Compound & Space group & Functional & Result \\
\hline
O7 Sr3 Ta2 & I4/mmm & DFT-r2SCAN & electrons per atom (filled shells, Ta 5d) 2.8; band centre from the Fermi level (filled shells, Ta 5d) -5.94 eV; electrons per atom (filled shells, O 2p) 5.1; band centre from the Fermi level (filled shells, O 2p) -6.54 eV \\
TaMnPd14 & P4/mmm & DFT-r2SCAN & electrons per atom (filled shells, Ta 5d) 3.5; band centre from the Fermi level (filled shells, Ta 5d) -3.53 eV; electrons per atom (filled shells, Mn 3d) 5.4; band centre from the Fermi level (filled shells, Mn 3d) -2.98 eV; electrons per atom (filled shells, Pd 4d) 9.3; band centre from the Fermi level (filled shells, Pd 4d) -2.71 eV \\
As4 Ni3 Pd1 Ti3 & Pm & DFT-r2SCAN & electrons per atom (filled shells, Ti 3d) 3.0; band centre from the Fermi level (filled shells, Ti 3d) -2.38 eV; electrons per atom (filled shells, Ni 3d) 8.9; band centre from the Fermi level (filled shells, Ni 3d) -2.33 eV; electrons per atom (filled shells, Pd 4d) 9.2; band centre from the Fermi level (filled shells, Pd 4d) -3.94 eV \\
Hf1 Mo1 O6 Sn1 & P4$_{2}$nm & DFT-r2SCAN & electrons per atom (filled shells, Mo 4d) 3.7; band centre from the valence band top (filled shells, Mo 4d) -3.92 eV; electrons per atom (filled shells, O 2p) 5.0; band centre from the valence band top (filled shells, O 2p) -4.75 eV \\